First-principles data

HCHO adsorbed on the α-cristobalite SiO2 (101) surface (4.9 single silanols nm⁻²), non-dissociative adsorption, θ = 0.61 nm⁻²; r²SCAN+rVV10 (remark: at best metastable, as a reacted form is lower in r2SCAN+rVV10); shortest O-H···O hydrogen bond length, from surface H to acceptor O: 1.78 Å; largest adsorption-induced change in C-O bond length: 0.013 Å; largest adsorption-induced change in C-H bond length: -0.010 Å